Simulation summary

When a free-standing (112) slab of tetragonal (P42/nmc) ZrO2 with 12 cation layers (indices in the a, b, c = 3.6, 3.6, 5.2 Å setting, adsorbate-free) is calculated with r²SCAN+rVV10 (remark: not checked against measurements), the cation-plane spacing d(1–2), numbered from the outermost plane, mean of top and bottom is 1.524 Å, the cation-plane spacing d(2–3), numbered from the outermost plane, mean of top and bottom is 1.995 Å, the cation-plane spacing d(3–4), numbered from the outermost plane, mean of top and bottom is 1.789 Å, the cation-plane spacing d(4–5), numbered from the outermost plane, mean of top and bottom is 1.824 Å, the cation-plane spacing d(5–6), numbered from the outermost plane, mean of top and bottom is 1.821 Å and the cation-plane spacing d(6–7), numbered from the outermost plane, mean of top and bottom is 1.814 Å.
When a (100) slab in vacuum with 5 cation layers cleaved from bulk α-PbO2-type GeO2 (space group Pbcn) (indices in the a, b, c = 4.3, 5.3, 4.8 Å setting, adsorbate-free) is calculated with r²SCAN+rVV10 (remark: not checked against measurements), the cation-plane spacing d(1–2), numbered from the outermost plane, mean of top and bottom is 2.117 Å and the cation-plane spacing d(2–3), numbered from the outermost plane, mean of top and bottom is 2.152 Å.
When a free-standing (010) film of 6 cation layers cut from polar orthorhombic (Pca21) HfO2 (polar axis c, with 1 × (O replaced by 2 F) on each face per 26 Å² cell) is calculated with r²SCAN+rVV10 (remark: not checked against measurements), the cation-plane spacing d(1–2), numbered from the outermost plane, mean of top and bottom is 2.314 Å, the cation-plane spacing d(2–3), numbered from the outermost plane, mean of top and bottom is 2.690 Å and the cation-plane spacing d(3–4), numbered from the outermost plane, mean of top and bottom is 2.317 Å.
When a substrate-free Hf0.5Zr0.5O2 film with a thickness of 8 cation layers, cut parallel to the (110) plane of the polar Pca21 crystal (c is the polar axis, cation planes alternate between Hf and Zr, in-plane strain +3% (biaxial), nothing adsorbed) is calculated with r²SCAN+rVV10 (remark: not checked against measurements), the cation-plane spacing d(1–2), numbered from the outermost plane, mean of top and bottom is 1.205 Å, the cation-plane spacing d(2–3), numbered from the outermost plane, mean of top and bottom is 2.248 Å, the cation-plane spacing d(3–4), numbered from the outermost plane, mean of top and bottom is 1.410 Å and the cation-plane spacing d(4–5), numbered from the outermost plane, mean of top and bottom is 2.143 Å.